PET-OMAD-S (machine-learned potential) gives Nb5Ta3N8 in Imm2, orthorhombic (ε_[001] = -1.2%, uniaxial) a strain-induced change in total energy of 2.050 meV atom⁻¹ and a σ_uniaxial (tensile > 0) of -5.196 GPa. r2SCAN+rVV10 predicts that SnSi7 in I-42m, tetragonal has a c13 of 59.19 GPa, a c33 of 149.9 GPa, a c44 of 72.59 GPa, a ν_VRH of 0.225, a Vickers hardness H_V from an empirical formula of 9.113 GPa and a longitudinal sound speed in the polycrystalline material of 7.483 km s⁻¹. r2SCAN gives Ti2LaKO6 in Pmm2, orthorhombic (constrained to the KLaHf2O6 lattice) a nearest-neighbor distance averaged over all atoms of 2.076 Å and an average Ti-site bond length (6 nearest neighbors) of 2.075 Å. PET-OMat-S (machine-learned potential) predicts that Hg9Co2K in P6/mmm, hexagonal has a frequency of the lowest Γ-point optical mode (negative values denote imaginary frequencies) of 25.59 1/cm. PBE+U gives AgCoVF6 in Cmm2 a lattice constant a of 7.127 Å, a cell length b of 7.136 Å and a c-axis lattice parameter of 9.803 Å. MACE-MPA-0 (machine-learned potential) predicts that Pt3Mg2O8 in R-3m, rhombohedral (+1% (10-10) biaxial strain) has a strain-induced change in total energy of 1.562 meV atom⁻¹ and a mean in-plane stress (negative in compression) of 2.061 GPa. PBEsol gives ZnCdS2 in P-4m2, tetragonal (ε_[110] = +2%, uniaxial) a hole effective mass m_h* harmonically averaged over directions of 0.327 mₑ, a strain-induced change in total energy of 0.961 meV atom⁻¹ and a σ_uniaxial (tensile > 0) of 0.765 GPa. PBE0@PBE predicts that ZrPtS4 in P2/m (-3% uniaxial strain along [010]) has a theoretical E_g of 1.89 eV.